As measured, PtS2 (P-3m1) has a band gap of 0.95 eV (layer-type structure). hexagonal PtS2 in No. 186 was studied in rev-vdW-DF2, where its computed band gap equals 0.71 eV. triclinic SrCuO4 in No. 2 was studied in HSE06, where its computed band gap equals 2.14 eV. trigonal Al3BN2P2 in No. 156 was studied in r²SCAN+D3(BJ)-ATM, where its computed band gap equals 0.00 eV. Within r²SCAN0, pyrochlore Sc2Ge2O7 is found to have a computed band gap of 6.75 eV. The (100) facet of orthorhombic Rh2InP in No. 59 (5.3 Å slab) was studied in HSE06, where its computed band gap equals 0.00 eV. tetragonal ordered Mg0.25Cd0.25Zn0.5O in No. 119 was studied in HSEsol, where its computed band gap equals 1.74 eV. Within TM, a (10-10) film of Hf2Ni4ZnIn (about 7 Å thick) is found to have a computed band gap of 0.00 eV. Experimentally, bulk Au2Al (phase not stated) has a band gap of 0 eV (metallic, no gap). Within PBEsol, the (100) facet of MoSi2-type Au2Al in No. 139 (8.3 Å slab) is found to have a computed band gap of 0.00 eV. The (11-20) facet of hexagonal Sc4GaC2Bi in No. 187 (6.7 Å slab) was studied in PBEsol, where its computed band gap equals 0.00 eV. Within HSE06, the (10-10) facet of trigonal ZrNi3Zn2 in No. 164 (7.2 Å slab) is found to have a computed band gap of 0.00 eV. monoclinic ordered Sr2Si0.5Ge0.5F8 in No. 12 was studied in LDA, where its computed band gap equals 5.53 eV. The (110) facet of tetragonal Mn3FeNi2 in No. 123 (6.0 Å slab) was studied in HISS, where its computed band gap equals 0.00 eV. Within PBEsol+SOC, Mn2PtPd in Pmmm (remark: not the ground state) is found to have a computed band gap of 0.00 eV. Within HISS, the (110) facet of orthorhombic Hf3GaN in No. 63 (12.7 Å slab) is found to have a computed band gap of 0.00 eV. monoclinic KIrTe2 in No. 12 was studied in HSE06, where its computed band gap equals 1.54 eV. Within PBEsol, the (110) facet of tetragonal Zr2MoCu in No. 123 (9.4 Å slab) is found to have a computed band gap of 0.00 eV. Within optPBE-vdW, the (001) facet of orthorhombic RbMnO4 in No. 62 (11.4 Å slab) is found to have a computed band gap of 2.19 eV. Within HSE12s, a thin film exposing the (10-11) face of Mg8Ag6Sn (≈13-Å-thick layer with the outermost Ag substituted by Zn, indices in the ordered crystal's lattice basis) is found to have a computed band gap of 0.00 eV. BeCdPb2As4 in I-42m was studied in PBEsol+D3, where its computed band gap equals 0.00 eV. Within HSE06, the (101) surface of Mg2Pd in I4/mcm (8.4 Å film) is found to have a computed band gap of 0.00 eV. Within PBEsol, the (001) facet of orthorhombic IrGaGe2 in No. 63 (11.7 Å slab) is found to have a computed band gap of 0.00 eV. As measured, InSbSe3 (α, orthorhombic) has a band gap of 1.1 eV. trigonal InSbSe3 in No. 156 was studied in N12-SX, where its computed band gap equals 0.93 eV. Within HSE06, the (101) facet of tetragonal BaInAlTe4 in No. 125 (8.1 Å slab) is found to have a computed band gap of 2.02 eV. The (110) facet of cubic NbW3 in No. 225 (4.5 Å slab) was studied in HSE12s+SOC, where its computed band gap equals 0.00 eV.